First-principles data

We ran scalar-relativistic r2SCAN on the V + Bi system (two neutral atoms in free space) (lowest electronic state found, classical scattering by the repulsive part of the potential, V striking Bi at rest, by laboratory energy) (remark: not checked against measurements) and found that its nuclear contribution to the stopping cross section at 124 eV is 197 eV Å², its nuclear contribution to the stopping cross section at 373 eV is 364 eV Å², its nuclear contribution to the stopping cross section at 1244 eV is 651 eV Å² and its nuclear contribution to the stopping cross section at 3731 eV is 1050 eV Å².